| Formula | Space group | Method | Calculated Eg [eV] |
|---|---|---|---|
| MgBrCl | P21/m | HSE06 hybrid DFT | 5.96 |